Calculated properties

Ca3MgAg3 (space group Cmcm), spin-orbit: if heavy by r²SCAN → phonon-limited resistivity at 300 K along the best direction in r2SCAN, with any correction for spin-orbit coupling 11.94 μΩ cm, ratio of the highest to the lowest resistivity by direction in r2SCAN, with any correction for spin-orbit coupling 2.36, phonon-limited resistivity at 77 K by Ziman's formula in r2SCAN, with any correction for spin-orbit coupling 3.05 μΩ cm, rise of the phonon-limited resistivity with temperature at 300 K in r2SCAN, with any correction for spin-orbit coupling 0.350 % per K, Drude lifetime of the electrons at 300 K in r2SCAN, with any correction for spin-orbit coupling 16.4 fs, plasma energy in r2SCAN, with any correction for spin-orbit coupling 4.35 eV
PbGe2Te3 (space group P3m1), temperature: 300 by r2SCAN+rVV10 → lattice thermal conductivity along c at 300 K by the Boltzmann equation in r2SCAN 0.74 W/(m K)
zinc-blende GaAs (space group F-43m) by HSE → calculated band gap 1.45 eV; vs measured: band gap = 1.4 eV (cubic, 298 K)
NaAlO2 (space group P2_1/c, no. 14) by GGA-PBEsol → static permittivity 6.6
KI (space group Pm-3m, no. 221) by r2SCAN+rVV10 → bulk modulus 17 GPa; vs measured: bulk modulus = 10.1 GPa (CsCl structure, high-pressure phase, equation-of-state fit extrapolated to zero pressure, high-pressure X-ray diffraction)
ZnWN2 (space group P6_3/mmc, no. 194) by HSE → calculated band gap 0.00 eV
ordered InAs0.5P0.5 (space group Pna2_1, no. 33) by Boltzmann equation in r2SCAN → share of the lattice thermal conductivity that is tunnelling between modes at 300 K by the Boltzmann equation in r2SCAN 0.31 %, ratio of the best direction's lattice thermal conductivity to the worst's at 300 K by the Boltzmann equation in r2SCAN 1.13, lattice thermal conductivity in its worst direction at 300 K by the Boltzmann equation in r2SCAN 32.93 W/(m K), mean width of the phonons, as a share of their frequency, in r2SCAN at 300 K 0.9 %, mean lattice thermal conductivity at 300 K by the Boltzmann equation in r2SCAN 35.47 W/(m K)
FePdP (space group P-62m, no. 189) by r²SCAN → energy of formation -0.23 eV/atom